compound	space group	case	theory	mean outward shift of the defect site's first shell of neighbours [Å]	largest shift of a host atom [Å]
InScAlN₃	#156	neutral In-on-Sc antisite defect, 24-atom supercell	DFT-r2SCAN	0.039	0.045